r2SCAN and r2SCAN+rVV10 predicts that orthorhombic SrCaZnSbAs (No. 36) (remark: signs depend on the cell's orientation) has an ionic contribution to the Pockels coefficient r42 of 0.41 pm/V, an ionic contribution to the Pockels coefficient r23 of -0.16 pm/V, an ionic contribution to the Pockels coefficient r13 of -0.25 pm/V, an ionic contribution to the Pockels coefficient r51 of 0.11 pm/V and an ionic contribution to the Pockels coefficient r33 of 1.37 pm/V.
r2SCAN meta-GGA predicts that tetragonal Ca4ZnO5 (No. 79) (remark: signs depend on the cell's orientation) has an ionic contribution to the Pockels coefficient r33 of -2.12 pm/V, an ionic contribution to the Pockels coefficient r51 of 0.17 pm/V, an ionic contribution to the Pockels coefficient r41 of 0.03 pm/V and an ionic contribution to the Pockels coefficient r13 of -0.04 pm/V.
r2SCAN meta-GGA predicts that orthorhombic barium nitridoborate (No. 19) (remark: signs depend on the cell's orientation) has an ionic contribution to the Pockels coefficient r52 of -0.82 pm/V, an ionic contribution to the Pockels coefficient r63 of -0.34 pm/V and an ionic contribution to the Pockels coefficient r41 of -0.16 pm/V.
r2SCAN meta-GGA gives rhombohedral MgIn2SnO6 (No. 146) (remark: signs depend on the cell's orientation) an ionic contribution to the Pockels coefficient r13 of -1.35 pm/V, an ionic contribution to the Pockels coefficient r33 of -1.14 pm/V, an ionic contribution to the Pockels coefficient r11 of -0.26 pm/V, an ionic contribution to the Pockels coefficient r22 of -0.17 pm/V, an ionic contribution to the Pockels coefficient r51 of -0.08 pm/V and an ionic contribution to the Pockels coefficient r41 of -0.01 pm/V.
r2SCAN and r2SCAN+rVV10 predicts that Sr2ZnSbP (Cmc21) (remark: signs depend on the cell's orientation) has an ionic contribution to the Pockels coefficient r51 of -0.33 pm/V, an ionic contribution to the Pockels coefficient r42 of 0.31 pm/V, an ionic contribution to the Pockels coefficient r13 of 0.03 pm/V, an ionic contribution to the Pockels coefficient r33 of -0.28 pm/V and an ionic contribution to the Pockels coefficient r23 of -0.40 pm/V.
r2SCAN and r2SCAN+rVV10 gives triclinic BaAg2SnTeS3 (No. 1) (remark: signs depend on the cell's orientation) an ionic contribution to the Pockels coefficient r53 of -12.0 pm/V, an ionic contribution to the Pockels coefficient r43 of -9.48 pm/V, an ionic contribution to the Pockels coefficient r13 of 8.16 pm/V, an ionic contribution to the Pockels coefficient r23 of -4.45 pm/V, an ionic contribution to the Pockels coefficient r33 of 3.98 pm/V and an ionic contribution to the Pockels coefficient r62 of -2.78 pm/V.
r2SCAN meta-GGA gives trigonal zinc sulfide (No. 156) (remark: signs depend on the cell's orientation) an ionic contribution to the Pockels coefficient r33 of -0.52 pm/V, an ionic contribution to the Pockels coefficient r13 of 0.27 pm/V, an ionic contribution to the Pockels coefficient r51 of 0.27 pm/V and an ionic contribution to the Pockels coefficient r22 of 0.23 pm/V.
r2SCAN and r2SCAN+rVV10 predicts that orthorhombic InAlP2S8 (No. 16) (remark: signs depend on the cell's orientation) has an ionic contribution to the Pockels coefficient r41 of -1.87 pm/V, an ionic contribution to the Pockels coefficient r52 of -0.31 pm/V and an ionic contribution to the Pockels coefficient r63 of -0.35 pm/V.